Q: What does r2SCAN give for a Zn atom (bonded to 4 O and 1 H; to 4 O without the defect; 1.85 Å from the defect) at interstitial H (charge -1; as H on metal; nearest metals Zn at 1.6 Å, Zn at 1.9 Å, Zn at 2.6 Å, Ga at 2.8 Å and Zn at 3.2 Å) in non-crystalline In–Ga–Zn oxide with [In]:[Ga]:[Zn] = 1:1:2 (remark: such values missed their lab check; a learned potential made the glass; usually not the lowest form at this charge)?
A: The ⁶⁷Zn C_Q is 14.8 MHz and the electric-field-gradient (EFG) asymmetry η is 0.82.

Task: estimate the ωB97M-V//ωB97X-D3(BJ) result for dissociative electron attachment to gas-phase ZnCl(OH) forming OH⁻ and ZnCl (remark: not checked against measurements).
Answer: thermochemical threshold E_th(0 K) 2.42 eV

Task: estimate the r2SCAN+rVV10 result for the etch step (*Ge)(*GeF)(*Si)SiF + H(g) → (*Ge)(*Si)SiHF + *GeF• (H• breaking the Si-Ge dimer bond, from the Si side) on Si0.5Ge0.5(100) (2×1) reconstruction with one F on each atom of the dimers (at a site where one Si atom starts bonded to F at 1.59, Si at 2.36, Ge at 2.39, Ge at 2.47 Å, 1.22 nm² cell) (remark: one random arrangement of the alloy).
Answer: zero-point vibrational energy correction to the reaction energy, separated reactants to product 0.20 eV

Task: estimate the rev-vdW-DF2 result for an ordered monolayer of the carboxylic acid C7HF5O2 (R-COOH → RCOO* + ½ H2, R = pentafluorophenyl) on bare Cu(111) surface (3.64 molecules per nm², 2 per cell) (remark: not checked against measurements).
Answer: ΔE_rxn per molecule (vs uncoated surface + gas, negative if favourable) -1.04 eV, monolayer formation energy per unit area from the uncoated surface and the gas (negative if favourable) -3.8 eV/nm² and work function Φ of the uncoated substrate 5.05 eV

Q: What does B2GP-PLYP-D3(BJ)//ωB97X-D3(BJ) give for the Te(NCO) + Cl⁺ + 2e⁻ channel in the electron ionization of gas-phase TeCl(NCO) (remark: not checked against measurements)?
A: The thermochemical threshold E_th(0 K) is 15.37 eV.

Task: estimate the r2SCAN result for an Al atom (bonded to 3 O at 1.74 to 1.83 Å and 1 Pt at 2.46 Å; 2.3 Å into the amorphous Al2O3 from the electrode's outer plane) in a stack of amorphous Al2O3 between Pt(111) electrodes (remark: one small model of the interface).
Answer: aluminum net charge from Bader partitioning of the ground-state density 2.51 e and change in the atom's electron count on creating its core hole, for bands within about 1 eV of the Fermi level 0.02

Q: What does CCSD(T)//ωB97X-D3(BJ) give for the gas-phase ion-pair dissociation e⁻ + InI2 → InI⁺ + I⁻ + e⁻ (remark: not checked against measurements)?
A: The thermochemical threshold E_th(0 K) is 6.73 eV.

Task: estimate the ωB97M-V//r2SCAN+rVV10 result for the reaction SiHCl(g) + H* → SiH2Cl* (insertion in a surface bond) at a surface C atom on H-covered 4H-SiC(000-1) (0.98 nm² cell) (remark: not checked against measurements).
Answer: activation barrier relative to the adsorbed state 1.22 eV, energy of the transition state above the separated reactants 0.89 eV, reverse activation barrier E_a(rev) 3.39 eV and overall activation energy, largest rise from any state to a later one 1.22 eV

Task: estimate the r2SCAN+rVV10 result for the reaction Si-N + HCl → Si-Cl + H-N of one molecule with one Si-N bond in hydrogenated a-SiCN containing 39 atom % H (Si36N22C28H54 supercell) (at one 1.79 Å bond picked for a low product and as typical, with the attacked Si bonded to 4 N, and the leaving N to 3 Si at angles of 112° and 127° to the bond) (remark: this method missed its lab check on reaction energies; the glass is a bond-switching model).
Answer: ΔE_rxn (vs. free molecule + empty glass, negative = favourable) -1.70 eV

Q: What does rev-vdW-DF2 give for C2/Mo(110)?
A: The adsorbate net charge from Bader charge analysis is -1.46 e, the adsorbate-induced work function change, one adsorbate per 1.12 nm² is 0.13 eV and the upper end of the adsorbate's harmonic vibrational spectrum is 1338 cm⁻¹.

Task: estimate the rev-vdW-DF2 on r2SCAN+rVV10 geometries result for one Kr atom in amorphous SiOC (9 at.% C, no H, modeled as Si42C10O64) (remark: not checked against measurements; the glass is a bond-switching model).
Answer: solution energy at the most stable site (relative to the free gas, negative if bound, median of 5 cells) -0.33 eV

Q: What does HSE06//r2SCAN+rVV10 give for the removal of one surface atom as AlCl3(g) on rearranged OH-terminated amorphous Al2O3 after adsorption of 5.4 HCl/nm² (1.11 nm² cell) (remark: not checked against measurements; a rebuilt layer, which a real surface needn't reach; an upper bound; one patch of a glass that a learned potential made)?
A: The energy cost of removal at the easiest site found, with any ligands abstracted from the surface is 2.26 eV.